Computed values

When Cu1 In1 O3(11-20) surface (R3m, no. 160) (8.5 Å film) is calculated with r²SCAN+D4 (remark: doubtful: the cells may differ in a second way, such as a distortion that only some of them made, so their differences needn't come from the stated change), the conduction band minimum below the vacuum level is 5.65 eV.
We ran HSE06 on the point defect Ce_Mo in Mo1 P2 (Cmc2_1, no. 36) (1 in 12) (remark: doubtful: it includes the strain energy of another functional's geometry) and found that its substitutional energy is 1.65 eV.
When As2 Mo1(010) surface (C2/m, no. 12) (8.2 Å film) is calculated with PBEsol, the density of electronic states g(E) within roughly 0.2 eV on either side of the Fermi level is 0.586 states/eV per atom.
When a neutral N vacancy (site 2 of 2) in Sc4InN3 (P63/mmc) (48-atom cell, from the pure elements) is calculated with r²SCAN+SOC (remark: doubtful: it includes the strain energy of another functional's geometry), the energy of formation is 4.90 eV.